## C12H8AgN5Se3 in C2
PBEsol+D3(BJ) results
calculated E_g^dir: 0.536 eV